First-principles data

compound & method & remark & result \\
\hline
the gas-phase reaction AlMe2Cl → AlMe2 + Cl & a collision-limit estimate on PBE0-D3(BJ) & not checked against measurements & upper-limit estimate of log10(k$_{∞}$ / s⁻¹) at T = 200 °C -38.7; upper-limit estimate of log10(k$_{∞}$ / s⁻¹) at T = 300 °C -29.0; upper-limit estimate of log10(k$_{∞}$ / s⁻¹) at T = 400 °C -22.3 \\
the gas-phase reaction AlH2(CF3) → AlH(CF3) + H & a collision-limit estimate on PBE0-D3(BJ) & not checked against measurements & upper-limit estimate of log10(k$_{∞}$ / s⁻¹) at T = 200 °C -20.3; upper-limit estimate of log10(k$_{∞}$ / s⁻¹) at T = 300 °C -13.8; upper-limit estimate of log10(k$_{∞}$ / s⁻¹) at T = 400 °C -9.3 \\
gas-phase reaction ZnH(CF3) → Zn(CF3) + H & a collision-limit estimate on CCSD(T)//PBE0-D3(BJ) & not checked against measurements & upper-limit estimate of log10(k$_{∞}$ / s⁻¹) at T = 200 °C -20.8; upper-limit estimate of log10(k$_{∞}$ / s⁻¹) at T = 300 °C -14.2; upper-limit estimate of log10(k$_{∞}$ / s⁻¹) at T = 400 °C -9.6 \\
gas-phase reaction GeHEt3 → GeEt3 + H & a collision-limit estimate on r2SCAN-D4//PBE0-D3(BJ) & not checked against measurements & upper-limit estimate of log10(k$_{∞}$ / s⁻¹) at T = 200 °C -21.2; upper-limit estimate of log10(k$_{∞}$ / s⁻¹) at T = 300 °C -14.5; upper-limit estimate of log10(k$_{∞}$ / s⁻¹) at T = 400 °C -9.8 \\
the gas-phase reaction TaCl4(OSiMe3) → TaCl4 + OSiMe3 & a collision-limit estimate on PBE0-D3(BJ) & not checked against measurements & upper-limit estimate of log10(k$_{∞}$ / s⁻¹) at T = 200 °C -30.6; upper-limit estimate of log10(k$_{∞}$ / s⁻¹) at T = 300 °C -21.8; upper-limit estimate of log10(k$_{∞}$ / s⁻¹) at T = 400 °C -15.6 \\
gas-phase reaction W(NtBu)2(OtBu)2 → W(NtBu)2(OtBu) + OtBu & a collision-limit estimate on r2SCAN-D4//PBE0-D3(BJ) & not checked against measurements & upper-limit estimate of log10(k$_{∞}$ / s⁻¹) at T = 200 °C -25.0; upper-limit estimate of log10(k$_{∞}$ / s⁻¹) at T = 300 °C -16.8; upper-limit estimate of log10(k$_{∞}$ / s⁻¹) at T = 400 °C -11.0 \\
gas-phase reaction ZnH(OtBu) → Zn(OtBu) + H & a collision-limit estimate on ωB97M(2)//PBE0-D3(BJ) & not checked against measurements & upper-limit estimate of log10(k$_{∞}$ / s⁻¹) at T = 200 °C -21.0; upper-limit estimate of log10(k$_{∞}$ / s⁻¹) at T = 300 °C -14.5; upper-limit estimate of log10(k$_{∞}$ / s⁻¹) at T = 400 °C -9.9 \\
gas-phase reaction SnCl4(OH2) → SnCl4 + H2O & a collision-limit estimate on r2SCAN-D4//PBE0-D3(BJ) & not checked against measurements & upper-limit estimate of log10(k$_{∞}$ / s⁻¹) at T = 200 °C 12.7 \\